DFT results

Formula	Space group	Method	Result
LiPdCl$_4$	P-1, #2	r2SCAN+rVV10	principal component of the electric field gradient at the lithium site 0.034 ×10²¹ V/m²; Li quadrupolar asymmetry parameter η$_Q$ 0.83; unsigned quadrupole coupling constant (QCC) of Li 0.033 MHz; highest NQR transition frequency for Li 0.018 MHz
Tm6Co2Ga	Immm	r²SCAN	shortest Co–Co distance 2.20 Å; d$_{NN}$(Tm–Co) 2.65 Å; d$_{NN}$(Tm–Ga) 2.95 Å
CaBi$_2$SnO$_6$	R3, #146	r²SCAN	second-order elastic constant C$_{11}$ 148 GPa; second-order elastic constant C$_{12}$ 105 GPa; second-order elastic constant C$_{13}$ 35.7 GPa; second-order elastic constant C$_{33}$ 98.8 GPa; second-order elastic constant C$_{44}$ 31.3 GPa; second-order elastic constant C$_{14}$ 6.2 GPa
HoBiBr$_6$	C2, #5	r2SCAN+rVV10	m$_h$ at 5° to the (100) plane normal 1.3 m_0; m$_h$ at 5° to [001] 2.4 m_0; effective hole mass parallel to b 2.8 m_0